Al1 Ge3 H12 N1 (R3m) by LDA (remark: doubtful) -> me* 0.77 m_0
Nb1 V6 W1 (P4/mmm) by SevenNet-l3i5 (machine-learned potential) -> elastic stiffness constant C44 27.85 GPa, VRH Poisson's ratio 0.431, vL (polycrystal) 5.618 km/s, S-wave velocity of the polycrystalline material 1.962 km/s, Debye temperature (elastic) 274.1 K
LaW2Si2C (P4/mmm) by HSE06 -> mean density of states in a window of roughly ±0.2 eV centred on EF 0.260 states/eV per atom
Al4 Ir1 Rh3 (P4/mmm), at a pressure of 2.5 GPa by r2SCAN -> volumetric strain -1.088 %
B4 Cr1 Mo1 (P6/mmm) by PBEsol+DMFT -> calculated energy gap 0.00 eV
Co5 Ga6 (Immm), [100] axis strained uniaxially by +1% by r2SCAN -> average volume per atom 12.3 Å^3/atom
Ni7 Sc1 Zr1 (Cm) by SevenNet-l3i5 (machine-learned potential) (remark: without LO-TO splitting) -> highest Γ-point phonon frequency 358 cm⁻¹
As1 In2 O6 P1 (R3m) by HSE06+BSE -> index of refraction at 589 nm (excitons included) 2.027